DFT results

r2SCAN predicts that monoclinic SnGeSi6 (space group Pm, monoclinic) (+1.5% [100]/[001] shear strain) (remark: doubtful: the gap is so narrow that the bands may be crossed or inverted) has a calculated VBM–CBM gap of 0.07 eV.